Calculated properties

Within LDA + Landauer transport, the (33-61) twin boundary in WC-type TaN (remark: the same calculation in r2SCAN missed its lab check on pure metals' clean boundaries; sensitive to the cell, as the crystal has few channels; its magnetic state is unsure) is found to have an AR of 69.0 fΩ m², an electron reflection coefficient R (mean) of 76.2 % and a G/A (Landauer) of 0.01105 ×10¹⁵ S/m².
the bcc Mo(110) / 3 atomic planes of N-terminated rock-salt TiN(111) / fcc Cu(111) junction (bottom-to-top order, 10:9:12 commensurate interface supercell (surface cells per layer), max. strain 1.9%, layer-to-layer twist of close-packed rows 0°, then 29°) was studied in LAK + Landauer transport (remark: the same calculation in r2SCAN missed its lab check on sharp joins of pure metals; an idealized interface), where its AR equals 8.16 fΩ m², its mean reflection coefficient for electrons arriving from the bottom Mo layer equals 90.2 %, its ⟨R⟩ for electrons impinging from the top Cu lead equals 90.1 % and its G/A (Landauer) equals 0.1105 ×10¹⁵ S/m².
Within r2SCAN + Landauer transport, the Σ29 (520)[001] symmetric tilt grain boundary in fcc Au (remark: this method missed its lab check) is found to have an AR of 0.256 fΩ m², an electron reflection coefficient R (mean) of 18.6 % and a G/A (Landauer) of 0.7261 ×10¹⁵ S/m².
the CsCl-type RuAl(110) / 4 atomic planes of bcc Mo(110) / CsCl-type RuAl(110) junction (bottom-to-top order, commensurate at 2:4:2 surface unit cells, ≤3.5% strain, close-packed directions aligned) was studied in LAK + Landauer transport (remark: the same calculation in r2SCAN missed its lab check on sharp joins of pure metals; an idealized interface), where its AR equals 5.89 fΩ m², its electron reflection coefficient R (mean) equals 88.6 % and its G/A (Landauer) equals 0.1504 ×10¹⁵ S/m².
Within PBEsol + Landauer transport, the (31-42) TB in hcp-Ru (remark: the same calculation in r2SCAN missed its lab check) is found to have an AR of 0.844 fΩ m², an electron reflection coefficient R (mean) of 56.5 % and a G/A (Landauer) of 0.6694 ×10¹⁵ S/m².
Within r2SCAN + Landauer transport, the Σ25 (430)[001] symmetric tilt grain boundary in fcc Rh (remark: this method missed its lab check; may not be converged) is found to have an AR of 0.187 fΩ m², an electron reflection coefficient R (mean) of 30.4 % and a G/A (Landauer) of 1.626 ×10¹⁵ S/m².
Within PBEsol+SOC + Landauer transport, the Σ41 (443)[1-10] symmetric tilt grain boundary in bcc Ta (remark: the same calculation in r2SCAN missed its lab check) is found to have an AR of 0.635 fΩ m², an electron reflection coefficient R (mean) of 52.7 % and a G/A (Landauer) of 0.8299 ×10¹⁵ S/m².
the W-terminated WC-type WC(0001) / hcp Ru(0001) junction (bottom-to-top order, 13:16 surface-cell match, maximum strain 1.5%, 14° twist between close-packed rows of successive crystals) was studied in PBEsol+SOC + Landauer transport (remark: the same calculation in r2SCAN missed its lab check on sharp joins of pure metals; an idealized interface), where its AR equals 5.08 fΩ m², its mean electron reflection coefficient for incidence from the bottom WC layer equals 40.1 %, its ⟨R⟩ for electrons impinging from the top Ru lead equals 92.3 % and its G/A (Landauer) equals 0.1303 ×10¹⁵ S/m².
the Mo/TiN/Mo via interface, bcc Mo(110) on both sides, with 15 atomic planes of N-terminated rock-salt TiN(111) (bottom-to-top order, commensurate at 10:9:10 surface unit cells, ≤0.9% strain, close-packed directions aligned) was studied in LAK + Landauer transport (remark: the same calculation in r2SCAN missed its lab check on sharp joins of pure metals; an idealized interface), where its AR equals 2.32 fΩ m², its electron reflection coefficient R (mean) equals 71.9 % and its G/A (Landauer) equals 0.3102 ×10¹⁵ S/m².
Within r2SCAN + Landauer transport, the CsCl-type RuAl(110) / N (3.2 atoms/nm²) / CsCl-type RuAl(110) stack (written bottom/top, parallel close-packed rows) (remark: this method missed its lab check on sharp joins of pure metals; an idealized interface; it has moments that may be an artifact; a lower structure may exist) is found to have an AR of 0.459 fΩ m², an electron reflection coefficient R (mean) of 38.4 % and a G/A (Landauer) of 0.8367 ×10¹⁵ S/m².
the (30-32)[1-210] symmetric tilt grain boundary in hcp Zr was studied in PBEsol + Landauer transport (remark: the same calculation in r2SCAN missed its lab check; a lower structure may exist; may depend on the cell's size), where its AR equals 2.19 fΩ m², its electron reflection coefficient R (mean) equals 53.7 % and its G/A (Landauer) equals 0.2447 ×10¹⁵ S/m².
the L1_2 Al3Sc(111)/F/L1_2 Al3Sc(111) junction with 11.5 F atoms/nm² (order bottom → top, close-packed rows parallel, leads in twin relation) was studied in LAK + Landauer transport (remark: the same calculation in r2SCAN missed its lab check on sharp joins of pure metals; an idealized interface; a lower structure may exist), where its AR equals 3.66 fΩ m², its electron reflection coefficient R (mean) equals 66.4 % and its G/A (Landauer) equals 0.1813 ×10¹⁵ S/m².
Within r2SCAN + Landauer transport, the asymmetric 35.4° grain boundary (1 -4 1)/(-11 -4 5) (Σ27) in fcc Ag (remark: this method missed its lab check) is found to have an AR of 0.162 fΩ m², an average electron reflection coefficient, incident from the (1 -4 1) grain of 12.5 %, an average electron reflection coefficient, incident from the (-11 -4 5) grain of 12.3 % and a G/A (Landauer) of 0.7663 ×10¹⁵ S/m².
the fcc Ir(111)/N/fcc Ir(111) junction with 3.5 N atoms per nm² (stack given from the bottom upwards, close-packed rows parallel, two leads in alignment) was studied in LAK + Landauer transport (remark: the same calculation in r2SCAN missed its lab check on sharp joins of pure metals; an idealized interface), where its AR equals 0.278 fΩ m², its electron reflection coefficient R (mean) equals 34.0 % and its G/A (Landauer) equals 1.227 ×10¹⁵ S/m².
Within PBEsol + Landauer transport, the fcc Cu(111) / one sheet of 2H-MoS2 / fcc Cu(111) junction (listed from the bottom up, matched at 19:12:19 surface cells, strained by up to 0.1%, each crystal's close-packed rows turned from the last one's by 7° then 7°, the two leads twinned, taking the sheet's zigzag rows) (remark: the same calculation in r2SCAN missed its lab check on sharp joins of pure metals; an idealized interface) is found to have an AR of 2.54 fΩ m², an electron reflection coefficient R (mean) of 74.0 % and a G/A (Landauer) of 0.2913 ×10¹⁵ S/m².
the asymmetric 27.8° grain boundary (2 -8 7)/(-10 4 1) (Σ13) in fcc Al was studied in LAK + Landauer transport (remark: the same calculation in r2SCAN missed its lab check), where its AR equals 0.385 fΩ m², its average electron reflection coefficient, incident from the (2 -8 7) grain equals 33.5 %, its average electron reflection coefficient, incident from the (-10 4 1) grain equals 35.8 % and its G/A (Landauer) equals 0.8994 ×10¹⁵ S/m².
the (32-51) TB in hcp-Hf was studied in r2SCAN + Landauer transport (remark: this method missed its lab check), where its AR equals 1.98 fΩ m², its electron reflection coefficient R (mean) equals 50.5 % and its G/A (Landauer) equals 0.2559 ×10¹⁵ S/m².
Within PBEsol + Landauer transport, the Al-terminated θ-CuAl2(110) / 8.2 C atoms per nm² / Al2-terminated θ-CuAl2(110) junction (listed from the bottom up, close-packed rows parallel) (remark: the same calculation in r2SCAN missed its lab check on sharp joins of pure metals; an idealized interface; a lower structure may exist) is found to have an AR of 2.56 fΩ m², an electron reflection coefficient R (mean) of 70.2 % and a G/A (Landauer) of 0.2744 ×10¹⁵ S/m².
Within PBEsol + Landauer transport, the (33-61) twin boundary in WC-type WC (remark: the same calculation in r2SCAN missed its lab check on pure metals' clean boundaries) is found to have an AR of 9.47 fΩ m², an electron reflection coefficient R (mean) of 74.1 % and a G/A (Landauer) of 0.07826 ×10¹⁵ S/m².
Within PBEsol+SOC + Landauer transport, the CsCl-type IrAl(110) / about 10 Å of melt-quenched TiN / CsCl-type IrAl(110) junction (lowest-E of 3 small models, layers in order from the bottom up, parallel close-packed rows) (remark: the same calculation in r2SCAN missed its lab check on sharp joins of pure metals; a learned potential made the glass) is found to have an AR of 14.8 fΩ m², an electron reflection coefficient R (mean) of 81.9 % and a G/A (Landauer) of 0.05520 ×10¹⁵ S/m².
Within LAK + Landauer transport, the bcc Mo(110) / B32 LiAl(110) junction (listed from the bottom up, matched at 4:1 surface cells, strained by up to 0.3%, close-packed rows parallel) (remark: the same calculation in r2SCAN missed its lab check on sharp joins of pure metals; an idealized interface; sensitive to the cell, as the crystal has few channels) is found to have an AR of 19.4 fΩ m², a mean reflection coefficient for electrons arriving from the bottom Mo layer of 96.1 %, a mean interface reflection probability for electrons from the upper LiAl of 71.3 % and a G/A (Landauer) of 0.04315 ×10¹⁵ S/m².
the antiphase boundary on (1 1 0) with displacement vector 1/2[1 -1 1] in CsCl-type ScAl was studied in r2SCAN + Landauer transport (remark: this method missed its lab check on pure metals' clean boundaries), where its AR equals 3.88 fΩ m², its electron reflection coefficient R (mean) equals 59.9 % and its G/A (Landauer) equals 0.1544 ×10¹⁵ S/m².
Within PBEsol + Landauer transport, the aluminum-rich antiphase boundary in CsCl-type IrAl lying on (1 0 0) with a phase shift of 1/2[1 -1 1] (remark: the same calculation in r2SCAN missed its lab check on pure metals' clean boundaries) is found to have an AR of 2.07 fΩ m², an electron reflection coefficient R (mean) of 41.6 % and a G/A (Landauer) of 0.2008 ×10¹⁵ S/m².
the metal-to-metal interface of bcc Mo(110) with an interfacial B dose of 3.6 × 10¹⁴ at/cm² (written bottom/top, parallel close-packed rows) was studied in LAK + Landauer transport (remark: the same calculation in r2SCAN missed its lab check on sharp joins of pure metals; an idealized interface), where its AR equals 0.294 fΩ m², its electron reflection coefficient R (mean) equals 24.7 % and its G/A (Landauer) equals 0.8403 ×10¹⁵ S/m².